With HISS, we obtain for (O2)_i in low-density a-InGaZnO4 (ρ = 5.53 g cm⁻³) (at a site beside a void where it rests at charge 0 as a triplet O2 molecule, with O bonded to no metal, and O bonded to no metal) (remark: a learned potential made the glass; not checked against measurements, and a related check on crystals missed; one site in one model) a transition level (0/2−) below Ec of 0.57 eV, an acceptor level (0/−) below Ec of 0.23 eV and a double acceptor level (−/2−) below Ec of 0.91 eV.
Calculations on N_O in a-In2O3 (at an O site originally bonded to In at 2.02 Å, In at 2.10 Å, In at 2.16 Å) with HSE06 (relaxed in HSE06) (remark: a learned potential made the glass; not checked against measurements, and a related check on crystals missed; one site in one model) yield a donor ionization energy (+/0) of 0.49 eV, an acceptor level (0/−) below Ec of -0.08 eV, a transition level (+/−) above Ev of 2.01 eV, a donor level (+/0) above Ev of 1.73 eV and an acceptor ionization energy (0/−) of 2.30 eV.
Calculations on F on O's site in amorphous In-Ga oxide (In:Ga = 3:1) (at an O site originally bonded to Ga at 1.81 Å, Ga at 1.99 Å, In at 2.10 Å) with DFT-r2SCAN (remark: a learned potential made the glass; not checked against measurements; one site in one model; in a larger cell the conduction band may take its electrons; includes a lasting rearrangement of the glass) yield a transition level (+/−) below Ec of -1.14 eV.
Calculations on N on O's site in amorphous In-Ga-Zn oxide (In:Ga:Zn = 1:3:2) (at an O site originally bonded to Ga at 1.84 Å, Zn at 1.98 Å, Ga at 2.01 Å, Zn at 2.16 Å) with DD-PBE0 (remark: a learned potential made the glass; not checked against measurements, and a related check on crystals missed; one site in one model) yield a transition level (+/−) below Ec of 1.51 eV and a transition level (+/−) above Ev of 2.47 eV.
Calculations on substitutional N at the O site in a-InGaZnO with In:Ga:Zn = 2:1:2 (at an O site originally bonded to Zn at 1.97 Å, In at 2.04 Å, In at 2.09 Å) with DFT-r2SCAN (remark: a learned potential made the glass; not checked against measurements, and a related check on crystals missed; a single hole may be bound too weakly; one site in one model) yield a donor ionization energy (+/0) of 0.59 eV and a donor level (+/0) above Ev of 0.71 eV.
With DFT-HSE06, we obtain for O at an interstitial site in amorphous In-Ga-Zn oxide (In:Ga:Zn = 3:1:1 at. ratio) (at a site where it rests at charge 0 as a peroxide ion, with O bonded to Ga at 1.95 Å, Zn at 2.14 Å, In at 2.30 Å, and O bonded to Zn at 2.09 Å, In at 2.26 Å, In at 2.43 Å) (remark: a learned potential made the glass; not checked against measurements, and a related check on crystals missed; the RPA puts such levels lower in energy; one site in one model; includes a lasting rearrangement of the glass) a transition level (0/2−) below Ec of 0.79 eV.
Calculations on the F dopant at the O site of amorphous In-Ga-O with cation ratio In:Ga = 1:1 (at an O site originally bonded to Ga at 2.02 Å, In at 2.09 Å, In at 2.17 Å, In at 2.33 Å) with DFT-HSE06 (remark: a learned potential made the glass; not checked against measurements; one site in one model; the ion has left its site, so it's more like an interstitial near a neutral vacancy) yield a transition level (+/−) below Ec of -0.20 eV.
With HISS, we obtain for O at an interstitial site in amorphous In-Ga-Zn oxide (In:Ga:Zn = 1:3:6 at. ratio) (at a site where it rests at charge 0 as a peroxide ion, with O bonded to Zn at 2.04 Å, In at 2.27 Å, Zn at 2.34 Å, and O bonded to Zn at 1.99 Å, Zn at 2.12 Å) (remark: a learned potential made the glass; not checked against measurements, and a related check on crystals missed; one site in one model) a transition level (0/2−) below Ec of 1.48 eV and a transition level (0/2−) above Ev of 1.94 eV.
With DFT-HSE06, we obtain for W_B in free-standing monolayer h-BN (remark: the conduction band edge is a weakly bound state; such values missed their lab check) a double donor level (2+/+) below Ec of 6.87 eV, a donor ionization energy (+/0) of 4.30 eV and an acceptor level (0/−) below Ec of 0.56 eV.
Calculations on self-trapped holes (a peroxide at charge +2) in amorphous In-Zn oxide (In:Zn = 1:1) (on atoms within a few Å of an O site at the top of the valence band, originally bonded to Zn at 2.00 Å, In at 2.09 Å, Zn at 2.09 Å, In at 2.17 Å) with HISS (remark: a learned potential made the glass; not checked against measurements, and a related check on crystals missed; one site in one model) yield a transition level (2+/0) below Ec of 1.29 eV and a transition level (2+/0) above Ev of 1.46 eV.
With DFT-HSE06, we obtain for self-trapped holes (a peroxide at charge +2) in amorphous In-Ga oxide (In:Ga = 2:1) (on atoms within a few Å of an O site at the top of the valence band, originally bonded to Ga at 1.82 Å, In at 2.11 Å, In at 2.25 Å) (remark: a learned potential made the glass; not checked against measurements, and a related check on crystals missed; one site in one model) a transition level (2+/0) below Ec of 1.44 eV and a transition level (2+/0) above Ev of 1.12 eV.
With DFT-r2SCAN, we obtain for an O2 molecule at an interstitial site in amorphous InGaZnO with an In:Ga:Zn ratio of 4:1:1 (at a site beside a void where it rests at charge 0 as a triplet O2 molecule, with O bonded to no metal, and O bonded to no metal) (remark: a learned potential made the glass; not checked against measurements, and a related check on crystals missed; one site in one model; in a larger cell the conduction band may take its electrons) a transition level (0/2−) below Ec of -0.01 eV and a double acceptor level (−/2−) below Ec of -0.35 eV.
With HSE06 (relaxed in HSE06), we obtain for the peroxide state of self-trapped holes (charge +2) in amorphous In-Zn oxide with cation ratio In:Zn = 2:1 (on atoms within a few Å of an O site at the top of the valence band, originally bonded to In at 2.02 Å, In at 2.03 Å, Zn at 2.34 Å) (remark: a learned potential made the glass; not checked against measurements, and a related check on crystals missed; one site in one model; includes a lasting rearrangement of the glass) a transition level (2+/0) below Ec of 1.09 eV, a double donor level (2+/+) below Ec of 0.82 eV, a transition level (2+/0) above Ev of 0.82 eV and a double donor level (2+/+) above Ev of 1.08 eV.
With DD-PBE0, we obtain for the N dopant at the O site of amorphous In-Ga-O with cation ratio In:Ga = 1:2 (at an O site originally bonded to Ga at 1.84 Å, In at 2.11 Å, In at 2.19 Å) (remark: a learned potential made the glass; not checked against measurements, and a related check on crystals missed; a single hole may be bound too weakly; one site in one model) an acceptor level (0/−) below Ec of 1.46 eV and an acceptor ionization energy (0/−) of 2.63 eV.
With DFT-r2SCAN, we obtain for O at an interstitial site in amorphous In-Ga-Zn oxide (In:Ga:Zn = 10:1:1 at. ratio) (at a site where it rests at charge 0 as a peroxide ion, with O bonded to In at 2.18 Å, In at 2.26 Å, and O bonded to In at 2.16 Å, In at 2.22 Å) (remark: a learned potential made the glass; not checked against measurements, and a related check on crystals missed; a single hole may be bound too weakly; one site in one model) an acceptor level (0/−) below Ec of 0.33 eV, a double acceptor level (−/2−) below Ec of 0.53 eV, an acceptor ionization energy (0/−) of 0.70 eV and a double acceptor level (−/2−) above Ev of 0.50 eV.
With HSE06 (relaxed in HSE06), we obtain for the N dopant at the O site of amorphous Ga-Zn-O with cation ratio Ga:Zn = 1:5 (at an O site originally bonded to Zn at 1.93 Å, Zn at 1.95 Å, Zn at 1.95 Å, Zn at 2.02 Å) (remark: a learned potential made the glass; not checked against measurements, and a related check on crystals missed; one site in one model) a donor ionization energy (+/0) of 1.49 eV, an acceptor level (0/−) below Ec of 1.15 eV, a transition level (+/−) above Ev of 1.20 eV, a donor level (+/0) above Ev of 1.04 eV and an acceptor ionization energy (0/−) of 1.37 eV.
Calculations on substitutional N at the O site in a-InGaZnO with In:Ga:Zn = 3:2:1 (at an O site originally bonded to Ga at 1.86 Å, Ga at 1.95 Å, In at 2.15 Å) with HSE06 (relaxed in HSE06) (remark: a learned potential made the glass; not checked against measurements, and a related check on crystals missed; the RPA puts such levels lower in energy; one site in one model) yield a transition level (+/−) below Ec of 0.65 eV.
Calculations on the Cl dopant at the O site of amorphous In-Zn-O with cation ratio In:Zn = 1:3 (at an O site originally bonded to Zn at 1.97 Å, Zn at 1.99 Å, Zn at 2.06 Å, In at 2.22 Å) with DFT-r2SCAN (remark: a learned potential made the glass; not checked against measurements; one site in one model; in a larger cell the conduction band may take its electrons) yield a transition level (+/−) below Ec of -1.65 eV.
With DFT-r2SCAN, we obtain for N on O's site in amorphous In-Ga-Zn oxide (In:Ga:Zn = 5:1:3) (mean over sites) (remark: a learned potential made the glass; not checked against measurements, and a related check on crystals missed; a single hole may be bound too weakly) a donor ionization energy (+/0) of 0.56 eV, an acceptor level (0/−) below Ec of 0.25 eV, a donor level (+/0) above Ev of 0.49 eV and an acceptor ionization energy (0/−) of 0.80 eV.
Calculations on N on O's site in amorphous In-Zn oxide (In:Zn = 5:1) (at an O site originally bonded to Zn at 1.86 Å, Zn at 1.98 Å, In at 2.04 Å) with HSE06 (relaxed in HSE06) (remark: a learned potential made the glass; not checked against measurements, and a related check on crystals missed; one site in one model) yield a donor ionization energy (+/0) of 0.36 eV, an acceptor level (0/−) below Ec of -0.35 eV, a transition level (+/−) above Ev of 1.98 eV, a donor level (+/0) above Ev of 1.62 eV and an acceptor ionization energy (0/−) of 2.34 eV.
With DFT-r2SCAN, we obtain for substitutional N at the O site in a-InGaZnO with In:Ga:Zn = 2:2:1 (at an O site originally bonded to In at 2.05 Å, In at 2.07 Å, In at 2.14 Å) (remark: a learned potential made the glass; not checked against measurements, and a related check on crystals missed; a single hole may be bound too weakly; one site in one model) a donor ionization energy (+/0) of 0.56 eV, an acceptor level (0/−) below Ec of 0.57 eV, a donor level (+/0) above Ev of 0.74 eV and an acceptor ionization energy (0/−) of 0.74 eV.